{"compound": "Ca3Mg4La", "space_group": "P4/mmm", "system": "neutral Ca interstitial, 32-atom cell", "method": "PBEsol", "density of states within about 0.4 eV of the Fermi level [states/eV per atom]": 0.869}
{"compound": "CuMoO4-III", "method": "LDA+U", "remark": "not the ground state", "density of states within about 0.4 eV of the Fermi level [states/eV per atom]": 0.010, "largest spin moment on one atom [μB]": 0.683}
{"compound": "Al3Zr2", "space_group": "Fdd2", "system": "(100) surface plane, 9.6 Å film", "method": "HSE06", "density of states within about 0.2 eV of the Fermi level [states/eV per atom]": 0.509}
{"compound": "ordered WSe1.5Te0.5", "space_group": "P2/m", "system": "sheet, 2 layers", "method": "rVV10", "ionization potential [eV]": 4.6}
{"compound": "AsLiO4Rb2", "space_group": "P21", "system": "Rb-site Ba (7-fold site), 1 in 8", "method": "HLE16", "net spin moment of the cell [μB]": 0.999, "largest spin moment on one atom [μB]": 0.256}
{"compound": "OS2Sb2", "space_group": "Cmc21", "system": "(110) surface plane, 3.7 Å film", "method": "HSE06", "theoretical smallest direct gap [eV]": 2.462}
{"compound": "YAuGa6", "space_group": "P4/mmm", "system": "neutral C interstitial, 32-atom cell, from the pure elements", "method": "HSE06", "remark": "doubtful: it includes the strain energy of another functional's geometry", "formation energy [eV]": 5.9}
{"compound": "CdMgSe3Zn", "space_group": "P3m1", "system": "(11-20) surface plane, 6.2 Å film", "method": "r2SCAN", "surface energy [J/m²]": 0.4}